Rb₂S₃ (rubidium sulfide) (space group Cmc2₁), (001) facet by r2SCAN+rVV10 -> surface energy 0.27 J/m²